Simulation summary

orthorhombic ordered GaP0.75Sb0.25 in Amm2, #38, on the lattice of Ga4P3As; DFT-LDA; mean nearest-neighbor separation 2.324 angstrom; avg. NN distance at the Sb site (4 neighbors) 2.479 angstrom